- trigonal silicon ditelluride (10-10)/zinc-blende zinc telluride (110) junction: r2SCAN+rVV10 (remark: this method failed a lab check: work of separation) work of separation 0.158 J/m²
- InAs0.4375P0.5625/In0.75Ga0.25As on InP(001): HSE06+SOC electron barrier from the first layer into the second -0.223 eV, hole barrier from the first layer into the second -0.225 eV, calculated first layer's gap 0.896 eV, calculated second layer's gap 0.448 eV
- α-CdP2(100)/cubic cesium tellurium chloride (111), coincidence cell 2: r2SCAN+rVV10 with HSE06 band edges valence offset (film less substrate) 2.18 eV, conduction offset (film less substrate) 1.11 eV
- Sc0.5Sn0.5O1.07N0.46/4H-SiC heterojunction: r2SCAN with hybrid band edges (remark: a learned potential made the glass; this method failed a lab check: barrier for electrons) electron barrier -1.13 eV
- fcc aluminum(111)/monoclinic zinc tungstate (010) stack: r2SCAN+rVV10 with HSE06 band edges (remark: this method failed a lab check: a barrier's change between two metals on one substrate) electron barrier 0.228 eV, hole barrier 4.12 eV
- β′-NbRu(110)/orthorhombic copper germanium telluride (010) junction: r2SCAN+rVV10 work of separation 2.38 J/m², shortest distance across 2.59 Å, contact potential -0.186 eV
- Si0.5Ti0.5O1.71N0.19/4H-SiC heterojunction: r2SCAN (remark: a learned potential made the glass) insulator density 2.63 g/cm³, insulator's optical permittivity 3.25
- tetragonal HgCdTe2(001) [zincblende (100)]/cubic barium stannate (100): r2SCAN+rVV10 with HSE06 band edges valence offset (film less substrate) 2.18 eV, conduction offset (film less substrate) 0.0234 eV
- MgBe2Te3 (space group Cc): r2SCAN volume 26 Å³ per atom
- hexagonal niobium nitride (10-10)/cubic boron phosphide (100) stack: r2SCAN+rVV10 with HSE06 band edges (remark: this method failed a lab check: a barrier's change between two metals on one substrate) electron barrier 1.30 eV, hole barrier 0.652 eV
- amorphous Al0.5P0.5O1.71N0.19 on GaN: r2SCAN (remark: a learned potential made the glass) insulator density 2.34 g/cm³, insulator's optical permittivity 2.28
- orthorhombic Ca3AsN(100)/CsCl-type thallium chloride (110): r2SCAN+rVV10 with HSE06 band edges valence offset (film less substrate) 2.54 eV, conduction offset (film less substrate) 1.90 eV
- cubic titanium nitride (100)/cubic potassium selenide (110) stack: r2SCAN+rVV10 with HSE06 band edges (remark: this method failed a lab check: a barrier's change between two metals on one substrate) electron barrier 0.373 eV, hole barrier 2.59 eV
- cubic scandium oxide (100)/cubic lead sulfide (100): r2SCAN+rVV10 with HSE06 band edges valence offset (film less substrate) -2.68 eV, conduction offset (film less substrate) 2.56 eV
- Y5Si3 deposited on germanium(111): r2SCAN interface energy -0.441 J/m²
- chalcopyrite silver aluminium telluride: r2SCAN density 5.27 g/cm³, energy above competing phases -46 meV/atom, cohesive energy 3.19 eV/atom